Calculated properties

According to r2SCAN, an O atom (bonded to 2 In and 1 Ga; 3.69 Å from the defect) at an O vacancy holding one H (charge +1; as H on metal; the missing O was bonded to 3 In; nearest metals In at 1.9 Å, In at 2.1 Å, In at 2.1 Å, Zn at 3.2 Å and Zn at 3.4 Å) in InGaZnO4 (amorphous, low density, 4.75 g/cm³) (remark: not checked against measurements; a learned potential made the glass; without the cell's charged background, about 0.2 eV higher per unit of positive charge; with the core hole its sign may differ) has an initial-state chemical shift of the O 1s binding energy from its mean in the defect-free film of -0.09 eV and a ΔEB(O 1s, initial state) with respect to the same site in the defect-free cell of 0.35 eV.
According to transition-state theory on rev-vdW-DF2//r²SCAN+rVV10, the reaction O-H* + Ru(cymene)(chd) → O-Ru(cymene)(chd·H)* (Ru(cymene)(chd) = (1,3-cyclohexadiene)(p-cymene)ruthenium) on methylated amorphous SiO2 with 2.8 Si-CH3/nm² and 1.4 OH/nm² (model of SiOCH) (lateral cell area 1.45 nm², under 10 Pa of gas) (remark: this method missed its lab check on sticking probabilities; a lower path may exist; one patch of a glass that a learned potential made; the slab may have a lower form) has an Arrhenius activation energy at 250 °C, relative to the adsorbed state of 0.90 eV, a log10 of the rate constant from the adsorbed state in s⁻¹ at 250 °C of 3.3, a log10 of the back-reaction rate constant in s⁻¹ at 250 °C of 7.6 and a log10(r_fwd / s⁻¹) per site at 250 °C, reverse reaction neglected of -5.2.